Computed values

LiInGa (Pmma) by PBEsol -> computed band gap 0.00 eV
Ba(N₃)Br (No. 129) by r²SCAN -> volume per atom 21.8 Å³/atom
Zn₄P₂Se (No. 119) by r²SCAN -> clamped-ion permittivity ε_∞ computed with the r2SCAN functional 10.11
Y2Pd6B (P4/mmm) by r²SCAN -> volume per atom 16.3 Å³/atom
Tl₂WO₄ (No. 164) by r2SCAN+rVV10 -> density 8.11 g cm⁻³, energy of cohesion 5.25 eV atom⁻¹; vs experiment: Tl2WO4 (hexagonal): density 7.854 g/cm³
Li₃VF₆ (No. 12) by r2SCAN+U (remark: the magnetic order is undecided) -> largest atomic magnetic moment 1.53 μB, saturation magnetisation μ_0M_s 0.23 T, lowest energy among non-FM spin configurations, referenced to FM 0.0 meV per magnetic atom
AgAlSiTe₄ (No. 82) by HSE06 -> computed minimum direct band gap 2.33 eV, computed electronic band gap E_g with SOC included 1.90 eV
Mo₂TcAl₂Si₄ (No. 21) by PBEsol -> density 6.23 g cm⁻³, total density of states (TDOS) at E_F 0.30 per eV per atom
LaNb₃Pb (No. 129) by r²SCAN -> r2SCAN logarithmically averaged phonon energy ħω_log 11.4 meV, r2SCAN London penetration depth λ_L in the clean limit 94 nm, intrinsic coherence length ξ_0 from r²SCAN 40 nm, relative spread of the superconducting gap Δ_k across the Fermi surface in r2SCAN 55 %, twice the first moment of the Eliashberg function α²F(ω) in r2SCAN 161 meV², pair-breaking current density in the absence of defects 28 MA/cm²
Rb₂Tl₂BaV₂O₈ (No. 166) by r2SCAN+rVV10 -> volume per atom 18.1 Å³/atom
LuNbO₄ (No. 141) by r²SCAN -> high-frequency dielectric constant 3.89, lowest optical phonon frequency at Γ 73 1/cm, highest Γ-point phonon frequency including LO–TO splitting 917 1/cm
BaPdP (No. 187) by r2SCAN, from the Fermi surface -> average plasma frequency 4.48 eV
Cd2P2Se6 (R-3) by vdW-DF3-opt2 -> density 5.16 g cm⁻³, decomposition energy ΔE_d (compound minus competing phases) -46 meV atom⁻¹; vs experiment: density 5.2 g/cm³ (rhombohedral, calculated from X-ray cell)
K₂SnF₆ (No. 136) by HSE06 -> computed minimum direct band gap 7.85 eV, computed electronic band gap E_g with SOC included 7.85 eV
orthorhombic BaI₂ (No. 62) by r2SCAN+rVV10 -> net spin moment 0.00 Bohr magnetons per atom
Lu2OsI2 (R-3m) by vdW-DF3-opt2 -> density 9.04 g cm⁻³, total density of states (TDOS) at E_F 0.38 per eV per atom
Cs₆HTe₂F (No. 225) by r2SCAN+rVV10 -> volume per atom 39.0 Å³/atom
Na₂Sb₂B₂O₇ (No. 164) by r2SCAN+rVV10 -> enthalpy of formation -2.03 eV atom⁻¹
LiTiNi₂ (No. 225), wavelength: 295, thickness: 10 by r²SCAN -> minimum ħω_p over polarizations 5.85 eV, ratio of the two largest principal plasma energies (smaller/larger) 1, reflectance at 295 nm 67 %, negative of the ratio of the real to the imaginary part of the permittivity at 295 nm 0.97, CIELAB lightness 76, CIELAB a* 1
Lu₂Cu₂HgSe₅ (No. 160) by a calculation of effective masses (r2SCAN on HSE06's structure, without spin-orbit coupling) -> m_h* along the lightest direction 0.673 m0, effective hole mass m_h* along the direction of largest mass 11.307 m0, splitting between the top two valence bands at the VBM 0.00 eV
Li₂AuP (No. 194) by r²SCAN -> enthalpy of formation -0.65 eV atom⁻¹
K4ZnP2 (R-3m) by Boltzmann equation in r2SCAN+rVV10 -> directionally averaged lattice thermal conductivity κ_L at 300 K from the r2SCAN phonon BTE 1.60 W/(m K)
Rh₂BH (No. 194) by r²SCAN -> volume per atom 9.2 Å³/atom
Cu5Zn4Ga (R-3m) by r²SCAN -> density 8.59 g cm⁻³, decomposition energy ΔE_d (compound minus competing phases) 17 meV atom⁻¹, energy of cohesion 2.92 eV atom⁻¹, total density of states (TDOS) at E_F 0.22 per eV per atom